First-principles data

When tetrakis(dimethylamido)zirconium adsorbed on a full inhibitor layer of aniline (bound by aniline → C6H6N* + ½ H2; 2.7 per nm²) on clean W(110) (1.48 nm² cell) is calculated with r2SCAN+rVV10, the closest H···H contact between the adsorbed molecule and the inhibitor layer is 2.22 Å, the z-position of the precursor Zr relative to the top heavy atom of the undisturbed layer is 1.4 Å and the sum of the Bader net atomic charges over the adsorbed molecule is 0.00 e.
We ran r2SCAN+rVV10 on bis(cyclopentadienyl)nickel adsorbed on a full inhibitor layer of aniline (bound by aniline → C6H6N* + ½ H2; 5.4 per nm²) on clean Cu(111) (1.48 nm² cell) and found that its closest H···H contact between the adsorbed molecule and the inhibitor layer is 2.11 Å, its z-position of the precursor Ni relative to the top heavy atom of the undisturbed layer is 3.7 Å and its sum of the Bader net atomic charges over the adsorbed molecule is 0.05 e.